DFT results

* wurtz-stannite Ag2CdSiS4, substitutional hafnium impurity at the cadmium site, site fraction 1/4: DFT-LDA (remark: doubtful: it includes the strain energy of another functional's geometry) substitution energy 0.30 eV
* Au1 Ni3 O1 (Pm-3m), substitutional gallium impurity at the gold site, site fraction 1/7: HSE (remark: doubtful: it includes the strain energy of another functional's geometry) substitution energy -0.89 eV
* Cu8 Si1(101) slab (I4/mmm), thickness t = 13.1 Å: GGA-PBEsol work function 4.59 eV
* Ba2Pt3AuGa4 (P-4m2), Ir substituting for Pt (4-fold site), 1 in 12: PET-OMat-S (machine-learned potential) substitution energy 0.97 eV
* Ti4CuGaN2 (P-6m2), (11-20) surface, 5.9 Å film: HSE calculated electronic band gap 0.00 eV
* InGaAsSb (P2221), (110) surface, 17.3 Å film: HSE12+SOC calculated minimum direct band gap 1.014 eV
* As3 Ga2 In1 (C2221), substitutional lead impurity at the indium site, site fraction 1/4: r2SCAN+rVV10 calculated gap between the highest occupied and lowest unoccupied levels 0.000 eV
* Mo5 W4 Zr1(101) slab (P4/mmm), thickness t = 6.2 Å: GGA-PBEsol surface energy γ 3.58 J m-2